Calculated properties

AlNO4 (I-4, tetragonal) by HSE06@PBE → calculated band-gap energy 8.0 eV
LiCuS2 (Pnnm), -4.5% biaxial strain in the (010) plane by r2SCAN → calculated band-gap energy 0.6 eV